Formula & Space group & System & Functional & Result \\
\hline
Ag$_3$TaPo$_4$ & #215 & - & r²SCAN+rVV10 & theoretical least direct gap 1.60 eV \\
RbBa3Te3Br & P4/mmm & - & r²SCAN+rVV10 & density 4.68 g/cm³; energy above competing phases 29 meV/atom; cohesive energy 4.12 eV/atom \\
Ti$_8$Cu$_6$LaO$_{24}$ & #200 & (100)-oriented surface, slab: large & RPBE & adsorption energy of O by RPBE 2.85 eV; adsorption energy of OOH by RPBE 4.27 eV; adsorption energy of O less that of OOH by RPBE -1.42 eV \\
aluminium monotelluride & #12 & - & r²SCAN+rVV10 & shear modulus 12 GPa; Young's modulus 30 GPa \\